Simulation summary

Crystal & Symmetry & Method & Result \\
\hline
In$_{7}$Te$_{10}$ & R32 & HSE & calculated band gap 1.72 eV \\
delafossite CuCrO$_{2}$ & - & r2SCAN+U shifted to the HSE06 gap & lowest photon energy with direct absorption coefficient α$_{dir}$ ≥ 1 μm⁻¹ 3.69 eV; calculated offset of the absorption onset above the band gap 0.43 eV; lowest photon energy with direct absorption coefficient α$_{dir}$ ≥ 10 μm⁻¹ 3.88 eV; coefficient of direct absorption for 589 nm light 0.00 per μm; ideal PCE at 0.5 μm absorber thickness (direct transitions only) 0.7 % \\